Simulation summary

Formula, Space group, Case, Method, Remark, Result
gas-phase EI fragmentation pathway BH(OH2) + e⁻ → [BH]⁺ + H2O + 2e⁻, -, -, B2GP-PLYP-D3(BJ)//ωB97X-D3(BJ), not checked against measurements; a structure keeps a stray imaginary mode; the neutral has a lower form, 0 K thermochemical threshold energy 9.82 eV
the reaction CH3N(C)CH* → CH3NC* + CH* on W(110), -, -, optB88-vdW//rev-vdW-DF2, the same calculation in rev-vdW-DF2 missed its lab check, energy barrier for the surface reaction from the adsorbed initial state 0.53 eV
2×1-reconstructed Si(100) slab with both atoms of every dimer singly H-terminated, -, "B atom (in B2H5; bonded to 3 H and B, and to Si of the surface) of the adsorbed product of the step Si-H* + B2H6 → Si-B2H5* + H2, θ = 0.85 nm⁻²", r2SCAN ΔSCF on r2SCAN+rVV10 geometries, "its lab check passed, but had no case like this; the product may have lower forms; less sure, as electrons probably drifted into a level that the hole pulls down", "B 1s core ionization energy (relative to the vacuum level of the surface with no adsorbate, calibrated using one experimental peak) 194.57 eV"
cubic nickel disilicide (NiSi2), Fm-3m, "free-standing (111) slab, 4.97 nm thick,, slab of 48 atomic planes cleaved to leave Si 0.78 Å above the underlying Ni plane on each face, conduction along [1-21] at 300 K", PBEsol on rescaled r2SCAN geometries, not checked against measurements, "G_ball/W 32.1 G₀/nm; ballistic electrical conductance divided by cross-section area 0.500 ×10¹⁵ S/m²; bulk-normalized ballistic conductance per area 0.821; bulk-normalized conductivity (CRTA, same τ as bulk) 0.657"
hexagonal aluminum nitride (AlN), P6_3mc, "N-site O at the (11-20) prism-plane stacking fault, 1/2[1-101] translation, in the +1 charge state", r2SCAN, not checked against measurements, "E_seg at the site nearest the fault plane, negative for binding -0.267 eV"
gas-phase reaction MoOCl4 + Si(NH2)(OSiH3)3 → MoO(NHSi(OSiH3)3)Cl3 + HCl, -, second reactant: a molecular model of an amino group on oxide; surface modeled: silicon oxynitride, ωB97X-D3(BJ), "the new group bends back onto the metal, which a surface may not allow", newly formed Mo–N bond distance in product 1 1.89 Å; first-product Mayer bond order for the newly created Mo–N bond 1.23; q_Hirshfeld(Mo) in product 1 0.84 e
loss of H⁺ and H2O from [In(C3H3O4)(H2O)5]²⁺ to give [In(C3H2O4)(H2O)4]⁺ in aqueous solution, -, "ligand, in any protonation state: malonate", ωB97M-V/SMD//B3LYP-D4 with no outer waters and a literature proton hydration energy, this method missed its lab check; the method's mean absolute error on like measurements is 4.1 log units, pKa value at 25 °C -2.3; ΔG°_rxn(25 °C) -13.4 kJ/mol
wurtzite Al0.67Sc0.33N containing 16.7 at.% yttrium relative to total cations, -, "(0001) film, -3% epitaxial strain, one Al24Sc16Y8N48 SQS supercell", r2SCAN+rVV10, -, "mean Z*_⊥(Al), perpendicular to c 2.67 e; mean Born effective charge of aluminum parallel to the c axis 2.69 e; mean Z*_⊥(Sc), perpendicular to c 3.06 e; mean Born effective charge of scandium parallel to the c axis 3.24 e; mean Z*_⊥(Y), perpendicular to c 3.27 e; mean Born effective charge of yttrium parallel to the c axis 3.35 e"
free-standing (010) slab of monoclinic (P21/c) Hf0.5Zr0.5O2 with 6 cation layers, -, "hafnium planes alternating with zirconium planes, each surface having 2 oxygen atom(s) per 27 Å² cell replaced with 2 fluorine atoms apiece", r2SCAN+rVV10, not checked against measurements, "mean Bader charge of the cations in cation layer 1, counted inward from the surface and averaged over the two faces 2.75 e; mean Bader charge of the cations in cation layer 2, counted inward from the surface and averaged over the two faces 2.66 e; mean Bader charge of the cations in cation layer 3, counted inward from the surface and averaged over the two faces 2.66 e"
bare TiN(100), -, "reaction [C5H7O2]* + Ru(dmbd)(CO)3 → [C5H7O2]Ru(dmbd)(CO)2* + CO (Ru(dmbd)(CO)3 = tricarbonyl(2,3-dimethylbutadiene)ruthenium) at a full inhibitor layer of acetylacetone (enol) (bound by Hacac → C5H7O2* + ½ H2; 3.4 per nm²), 1.78 nm² cell", rev-vdW-DF2//r2SCAN+rVV10, "not checked against measurements; from a constrained structure, not a true saddle; its electronic state is in doubt", activation barrier from the adsorbed state 5.61 eV
amorphous SiO2 with 4.1 OH per nm², -, "band of the O-H stretch of hydrogen-bonded OH bonded to Si (the lower in wavenumber of 2 such; one mode per cell) at the reacting site before the step O-H* + O-SiH3* → (O)2SiH2* + H2 (earlier: SiH3(NiPr2) binds at O-H and loses NiPr2 as HNiPr2), 1.5 nm² cell", rev-vdW-DF2, "such values missed their lab check in r2SCAN+rVV10; one small patch, and a learned potential made the glass", ω_harm 3315 cm^-1
cubic scandium trialuminide (Al3Sc), Pm-3m, "Ru substituting for Al at the (111) antiphase boundary, displacement vector 1/2[1-10], relative to its bulk site", r2SCAN (VASP), not checked against measurements, site energy at 1.1 Å from the fault center with 8 Al and 4 Sc neighbors 0.073 eV; site energy at 1.1 Å from the fault center with 9 Al and 3 Sc neighbors -0.326 eV; site energy at 3.5 Å from the fault center with 4 Sc and 8 Al neighbors 0.198 eV; site energy at 10.6 Å from the fault center with 4 Sc and 8 Al neighbors -0.001 eV
"Sc-doped, O-deficient Pca2_1 HfO2 with Sc on 6.25% of cation sites and O vacancies on 1.56% (charge-compensating) plus 3.12% (uncompensated) of the O sites", -, "cell relaxed to zero stress, single Hf30Sc2O61 SQS, all units switched together via the tetragonal structure", HSE06 on r2SCAN+rVV10 geometries, -, calculated VBM–CBM gap (at the transition state) 2.34 eV
bare Ru(0001), -, "tricarbonyl(trimethylenemethane)ruthenium adsorbed on a full inhibitor layer of 1-hexyne (bound by BuCCH → C6H9* + ½ H2; 6.3 per nm²), less one molecule per cell,, 1.57 nm² cell, gas at 10 Pa", transition-state theory on r2SCAN+rVV10, not checked against measurements; with estimated vibrations, "common logarithm of the fraction of sites occupied by the intact molecule at equilibrium at 250 °C, disregarding reactions -10.3"
free-standing (101) slab of polar orthorhombic (Pca21) HfO2 with 8 cation layers, -, "polar axis c, with 1 × (O²⁻ added on the positive face and O²⁻ taken off on the negative face) per 36 Å² cell", r2SCAN+rVV10, not checked against measurements; includes the effect of the field from its faces' net charge, "surface excess energy per unit area relative to the parent crystal, averaged over both sides 2.228 J m-2; energy with respect to the bulk monoclinic (P21/c) phase 677.4 meV per cation; E(film with charges on its faces) − E(bare film), per charge pair -0.644 eV"
GaCl2 + H⁻ channel of DEA to gaseous GaHCl2, -, -, PBE0-D3(BJ)//ωB97X-D3(BJ), not checked against measurements, 0 K thermochemical threshold energy 2.55 eV
surface reaction N(CH3)2(ads) + NH3(ads) → HN(CH3)2(ads) + NH2(ads) on Mo(321), -, -, rev-vdW-DF2, this method missed its lab check, E_act vs. separately adsorbed reactants 0.88 eV
reaction [CH3][N]1[Si]2[N]([CH3])[C]12[CH3]* → cyclo[C(CH3)(NCH3)N(CH3)Si]* on Ir(111), -, -, rev-vdW-DF2, "this method missed its lab check; only an estimate, as no saddle converged; further bonds break past the saddle", energy barrier for the surface reaction from the adsorbed initial state 1.21 eV
Ni(CH3CH(CH3)NCHCHNC(CH3)CH3) adsorbed at the Ni/Si-terminated (111) face of NiSi, -, -, rev-vdW-DF2, -, r(Ni–C) within the adsorbate 2.10 Å; r(Ni–N) within the adsorbate 2.08 Å
substitutional Zr on the W site next to S vacancy in freestanding 2H-WS2 monolayer, -, -, HSE06, "the spin is unsure; such sites, shapes and spins missed their lab check", total magnetic moment (spin only) in charge state +1 3 Bohr magnetons; total magnetic moment (spin only) in charge state 0 2 Bohr magnetons
amorphous 1:3:2 indium-gallium-zinc oxide, -, "Ga atom (neighbours O at 1.84, 1.84 and 1.87 Å; nearest metal Zn at 2.79 Å; 1.93 Å from the defect) with the most spin in its sphere at an O vacancy holding one H (charge 0; as H on metal; the missing O was bonded to 2 Ga and 1 Zn; nearest metals Zn at 1.4 Å, Ga at 1.9 Å, Ga at 2.3 Å, Zn at 3.1 Å and Zn at 3.7 Å)", LAK on r2SCAN geometries, a learned potential made the glass; this form is never the stable one in HSE06, site-projected s spin magnetisation (PAW sphere) 0.074 electrons; p contribution to the atom's net spin in its projector augmented-wave (PAW) sphere 0.105 electrons; d spin density integrated over the atom's PAW sphere 0.007 electrons
gas-phase reaction SnH3(NCO) → SnH3 + NCO, -, -, ωB97M(2)//PBE0-D3(BJ), not checked against measurements, "bond dissociation enthalpy, ΔH_298 385.8 kJ/mol"
Ruddlesden-Popper Sr4Ti3O10, -, "(001) film at +2% biaxial strain, space group Aea2, the ideal Ruddlesden-Popper cell's axes a ≤ b, single domain at 0 K and fixed strain", PBEsol, "the same calculation in r2SCAN+rVV10 missed its lab check; the cell is polar, so this may be a frozen ferroelectric's response", smallest principal value of the zero-frequency dielectric tensor 30.5; middle eigenvalue of the static dielectric tensor 60.7; max. principal static k-value 97.7
wurtzite Al0.75Sc0.25N containing 16.7 at.% yttrium relative to total cations, -, "(0001) film, +1% epitaxial strain, one Al28Sc12Y8N48 SQS supercell", PBEsol, not checked against measurements, stiffened longitudinal acoustic velocity along c 7.69 km/s
AlSb, F-43m, "antiphase boundary on (110), under 3% compressive strain along the plane's normal, counting the work against that constant stress, repeated every 30 Å", r2SCAN, not checked against measurements, calculated band-gap shrinkage 0.307 eV; valence band edge shift with respect to the perfect crystal 0.251 eV; CBM shift relative to the perfect crystal -0.056 eV
gas-phase reaction SbH2(OtBu) → SbH2 + OtBu, -, -, a collision-limit estimate on ωB97M-V//PBE0-D3(BJ), not checked against measurements, upper bound on log10(k∞/s⁻¹) at 200 °C -10.8; upper bound on log10(k∞/s⁻¹) at 300 °C -5.7; upper bound on log10(k∞/s⁻¹) at 400 °C -2.1
SiH4(ads) → SiH3(ads) + H(ads) on Rh(111) at a Cl precoverage of 4.0 nm⁻², -, slab area 1.01 × 10⁻¹⁴ cm² per cell, harmonic transition-state theory on r2SCAN+rVV10//rev-vdW-DF2, the same calculation in rev-vdW-DF2 missed its lab check on clean surfaces' barriers; an adsorbed state may be short-lived; it may split as it lands; no saddle was found on the path; the slab's lower magnetic state isn't used; further bonds break past the saddle, lg(k_fwd/s⁻¹) at 200 °C 12.0; lg(k_fwd/s⁻¹) at 300 °C 12.3; lg(k_fwd/s⁻¹) at 400 °C 12.5
beta-gallium oxide, C2/m, "V_Ga, charge -1, spin 1, on the Ga site with 4 O at a mean 1.84 Å, about C2h symmetry, nucleus: Ga with 6 O at 1.97 to 2.03 Å, part of the defect, 3.72 Å from the atom with the most spin", r2SCAN on HSE06 geometries, the isotropic part lacks core polarization; in a test radical the isotropic part was over 25% off the all-electron value, A_iso(⁶⁹Ga) -4.48 MHz; ⁶⁹Ga anisotropic hyperfine parameter b (A∥ = a + 2b) 0.38 MHz
β-Ga2O3 (C2/m) with Ge on 1.67% of the Ga sites (6.3×10²⁰ cm⁻³), -, "periodic array of neutral dopants, site beside 4 O, at the undoped r2SCAN lattice, site symmetry m, no spin-orbit coupling", r2SCAN, "not checked against measurements; another form is close in energy, and other methods may prefer it", "doped-to-undoped band velocity ratio at the Fermi surface, corrected for supercell band folding 1; Bloch character of the unfolded band at the Fermi energy 98 %; Ge contribution to the band at the Fermi level 2.1 %; contribution of the replaced host atom to the band at the Fermi surface before doping 0.8 %"
gas-phase reaction InH3 + H2S → InH2(SH) + H2, -, -, PBE0-D3(BJ), -, "magnitude of the imaginary frequency at the transition state 1133 cm^-1; breaking S-H bond length in the transition state 1.629 Å; breaking In-H bond length in the transition state 1.918 Å; H···H separation in the TS geometry for the nascent bond 1.111 Å; r‡(In···S), forming 2.687 Å"
gaseous V(OH)2⁻, -, "triplet, anion of: dihydroxovanadium", B2GP-PLYP-D3(BJ)//ωB97X-D3(BJ), a ground state's spin is unsure, electronic energy of the quintet relative to the triplet 0.11 eV
tetragonal niobium arsenide (NbAs), I4_1md, "free-standing (001) slab, 1.18 nm thick,, 8 atomic layers thick, inequivalent surfaces, Nb-terminated top covered by an ordered hydrogen overlayer at 8.3 atoms nm⁻²", RPBE on rescaled r2SCAN geometries, this method missed its lab check on elements' work functions, average work function of the top and bottom surfaces 4.99 eV